First-principles data

SCAN predicts that a neutral hydrogen interstitial in O4SiSn (space group C2221) (24-atom cell, μi = μi(pure element)) (remark: doubtful: it includes the strain energy of another functional's geometry) has a formation energy of 0.58 eV. SevenNet-l3i5+D3(BJ) (machine-learned potential) predicts that a neutral O vacancy (next to 6 Mg) in LiMg6GaO8 (space group P4/mmm) (32-atom cell, from the pure elements) has a formation energy of 7.37 eV. LDA gives a neutral Ga vacancy (site 4 of 4) in Ga4TeSe3 (space group P3m1) (32-atom cell, from the pure elements) (remark: doubtful: it includes the strain energy of another functional's geometry) a formation energy of 2.44 eV. MACE-MPA-0+D3(BJ) (machine-learned potential) gives a neutral barium vacancy in perovskite BaO3Sn (40-atom cell, μi = μi(pure element)) a formation energy of 8.51 eV. PBEsol predicts that a neutral phosphorus-on-gallium antisite (site 1 of 2) in AlGa2P3 (space group P3m1) (24-atom cell, μi = μi(pure element)) has a formation energy of 2.40 eV. r2SCAN predicts that a neutral bromine vacancy in Br3CsV (space group P63/mmc) (30-atom cell, μi = μi(pure element)) (remark: not the ground state) has a formation energy of 3.73 eV. PBEsol gives a neutral silver vacancy (site 3 of 4) in AgAl (space group P3m1) (supercell of 32 atoms, under silver-rich conditions) a formation energy of 0.76 eV. MACE-MPA-0 (machine-learned potential) predicts that a neutral Cu interstitial in MoSi3C4 (space group P3m1) (32-atom cell, from the pure elements) has a formation energy of 2.67 eV. PBE predicts that a neutral Ta vacancy in TaGe2 (space group P3212) (27-atom cell, Ta-rich) has a formation energy of 2.07 eV. PBE+D3 predicts that a neutral oxygen vacancy (site 1 of 4) in MgO4Zn3 (space group Pm) (32-atom cell, μi = μi(pure element)) (remark: doubtful: it includes the strain energy of another functional's geometry) has a formation energy of 4.03 eV. PBEsol gives a neutral aluminum-on-titanium antisite in AlNTi2 MAX phase (32-atom cell, μi = μi(pure element)) a formation energy of 2.02 eV. r2SCAN gives a neutral oxygen vacancy (site 5 of 5) in K2NbO6Ta (space group Pm) (30-atom cell, μi = μi(pure element)) (remark: doubtful: it includes the strain energy of another functional's geometry) a formation energy of 5.88 eV.